{"compound": "Rb2NaCaBr5", "space_group": "Cmc21", "method": "r²SCAN+rVV10", "E(VB) − E(VB−1) [eV]": 0.00}